First-principles data

When WMo5 (P-3m1) is calculated with LDA (VWN), the mean density of states in a window of roughly ±0.2 eV centred on E_F is 0.645 states/eV per atom.
When S₄SnTe (P2/m, no. 10) is calculated with rev-vdW-DF2, the ΔE_f is -0.3 eV per atom.
We ran SOGGA on the Fe-Pt compound FePt₈ (I4/mmm, no. 139) and found that its ΔE_f is -0.1 eV per atom.
We ran LDA on the Ca-Pd-Zn compound Ca₂PdZn₂ (Immm, no. 71) and found that its mean density of states in a window of roughly ±0.2 eV centred on E_F is 0.573 states/eV per atom.